DFT results

compound & case & functional & remark & layer-resolved ECoN, cation layer 7 from the higher-E$_{vac}$ surface & layer-resolved ECoN, cation layer 8 from the higher-E$_{vac}$ surface \\
\hline
isolated slab with 8 metal-atom layers built from bulk non-polar Pbcn Hf$_{0.5}$Zr$_{0.5}$O$_2$ in the (011) orientation & indexed with a = 4.9 Å, b = 5.7 Å, c = 5.2 Å, alternating Hf/Zr layers, coverage of 2 H$_2$O per 38 Å² surface cell on each side & r2SCAN+rVV10 & not checked against measurements; it may have no barrier to the lower form; sensitive to the arrangement of H; only metastable & 5.8 & 5.1 \\
substrate-free ZrO$_2$ film 8 cation layers thick, cut parallel to the (100) plane of the tetragonal P42/nmc crystal & hkl in the 3.6 × 3.6 × 5.2 Å cell setting, 2×1 surface supercell, pristine surfaces & r2SCAN+rVV10 & not checked against measurements; it may have no barrier to the lower form; only metastable & 6.3 & 5.5 \\